Simulation summary

Crystal	Symmetry	System	Theory	Remark	Result
(100)-oriented In3SbTe2 surface	Immm, no. 71	d_slab = 4.3 Å	DFT-HSE06	doubtful	DOS within ~0.2 eV of E_F 0.411 states/eV per atom
Ta-Mo compound Ta2Mo3	R-3m, no. 166	(0001) surface, d_slab = 18.5 Å	AM05	-	DOS within ~0.2 eV of E_F 0.718 states/eV per atom
Ag2Cu3	R-3m	(10-11) surface, 9.4 Å film	DFT-PBEsol	-	DOS within ~0.2 eV of E_F 0.281 states/eV per atom
(11-20)-oriented In5AsSb4 surface	R-3m, no. 166	d_slab = 6.3 Å	rev-vdW-DF2	doubtful	DOS within ~0.2 eV of E_F 0.413 states/eV per atom
YRhIn	P-62m	(10-10) surface, 12.8 Å film	DFT-r2SCAN	-	DOS within ~0.2 eV of E_F 0.686 states/eV per atom
calcium ruthenium arsenide (CaRu2As2)	I4/mmm, no. 139	-	LDA (VWN)	-	DOS within ~0.2 eV of E_F 0.304 states/eV per atom
Ca-Ir-Sn compound CaIrSn	P4/nmm, no. 129	(100) surface, d_slab = 4.4 Å	DFT (LDA)	-	DOS within ~0.2 eV of E_F 0.877 states/eV per atom
titanium carbide (Ti2C)	-	(100) slab, slab thickness of about 10 Å	DFT-HSE06	-	DOS within ~0.2 eV of E_F 0.641 states/eV per atom
Ca-Cu-Zn compound Ca2Cu3Zn	P6_3/mmc, no. 194	(10-10) surface, d_slab = 9.2 Å	DFT-PBEsol	doubtful	DOS within ~0.2 eV of E_F 0.541 states/eV per atom
cobalt aluminum silicide (Co2AlSi2)	P-3m1, no. 164	(10-10) surface, d_slab = 13.5 Å	v2-sregTM	-	DOS within ~0.2 eV of E_F 0.403 states/eV per atom
zirconium platinum germanide (Zr2PtGe2)	P4/mbm, no. 127	(100) surface, d_slab = 13.1 Å	DFT-HSE06	-	DOS within ~0.2 eV of E_F 0.362 states/eV per atom
MgAl2B6	P6/mmm	(10-10) surface, 4.5 Å film	DFT-PBEsol	-	DOS within ~0.2 eV of E_F 0.362 states/eV per atom
Zr-W-Mo compound ZrW4Mo5	P4/mmm, no. 123	-	OFR2	-	DOS within ~0.2 eV of E_F 0.553 states/eV per atom
Mn	R-3m	-	DFT-PBEsol	-	DOS within ~0.2 eV of E_F 1.378 states/eV per atom; ⟨v_F⟩ 2.954 10⁵ m/s
Ca-Sc-Pt-Al compound CaScPt2Al	I-4m2, no. 119	(100) surface, d_slab = 8.3 Å	rev-vdW-DF2	-	DOS within ~0.2 eV of E_F 0.615 states/eV per atom
Mo-Ru compound MoRu2	-	(0001) slab, slab thickness of about 13 Å	DFT (LDA)	-	DOS within ~0.2 eV of E_F 0.992 states/eV per atom
Pt-Ag-Cu compound Pt3AgCu8	C2/m, no. 12	(001) surface, d_slab = 12.8 Å	DFT-HSE06	doubtful	DOS within ~0.2 eV of E_F 0.236 states/eV per atom
Ca-Ag-In compound CaAg2In	P6_3/mmc, no. 194	(10-10) surface, d_slab = 4.1 Å	r²SCAN+D4	doubtful	DOS within ~0.2 eV of E_F 0.430 states/eV per atom
Ag2BrCl3	Pm	sheet, 2 layers	DFT (LDA)	-	DOS within ~0.2 eV of E_F 0.727 states/eV per atom
Sc-Ir-Co compound Sc4IrCo2	R-3m, no. 166	-	vdW-DF-cx	-	DOS within ~0.2 eV of E_F 0.644 states/eV per atom
tungsten molybdenum oxide (WMo2O6)	P4_2/mnm, no. 136	(100) surface, d_slab = 4.9 Å	DFT-PBEsol	-	DOS within ~0.2 eV of E_F 0.539 states/eV per atom
Zr2PtSi2	Immm	(100) surface, 3.8 Å film	r²SCAN+SOC	doubtful	DOS within ~0.2 eV of E_F 0.866 states/eV per atom
zirconium gold carbide (Zr3AuC)	Cmcm, no. 63	(110) surface, d_slab = 9.7 Å	DFT-PBEsol	-	DOS within ~0.2 eV of E_F 0.730 states/eV per atom
W-Co-Pt compound W2Co3Pt4	C2/m, no. 12	(100) surface, d_slab = 12.1 Å	DFT-r2SCAN	-	DOS within ~0.2 eV of E_F 0.629 states/eV per atom; spin polarization near the Fermi level -45.11 %; maximum atom-resolved spin moment 2.078 Bohr magnetons
Pt-Sn compound Pt2Sn5	-	(10-11) slab, thickness ~8 Å, Ga replacing the outermost Sn atoms	DFT-PBEsol	-	DOS within ~0.2 eV of E_F 0.530 states/eV per atom
W-Ru compound WRu3	I4/mmm, no. 139	(100) surface, d_slab = 5.7 Å	DFT-HSE06	doubtful	DOS within ~0.2 eV of E_F 0.834 states/eV per atom
Sc-Pt-Ni-Ga compound ScPtNiGa	P-6m2, no. 187	(11-20) surface, d_slab = 10.4 Å	DFT-PBEsol	-	DOS within ~0.2 eV of E_F 0.628 states/eV per atom
zirconium titanium silicide (ZrTiSi)	-	(001) slab, thickness ≈ 7 Å, indices referred to the ordered cell, Nb substituted for the outermost Zr	DFT-r2SCAN	-	DOS within ~0.2 eV of E_F 0.846 states/eV per atom
SrMgAu	Pnma	(010) surface, 8.9 Å film	DFT-r2SCAN	doubtful	DOS within ~0.2 eV of E_F 0.528 states/eV per atom
titanium fluoride (TiF)	R-3m, no. 166	2D form, 2L	r²SCAN+D3(BJ)	-	DOS within ~0.2 eV of E_F 0.326 states/eV per atom
Pd-Ag compound Pd4Ag5	I4/mmm, no. 139	(001) surface, d_slab = 4.0 Å	DFT-PBEsol	doubtful	DOS within ~0.2 eV of E_F 0.656 states/eV per atom
Ba2Au5Ga	I4mm	(100) surface, 9.8 Å film	DFT-r2SCAN	-	DOS within ~0.2 eV of E_F 0.377 states/eV per atom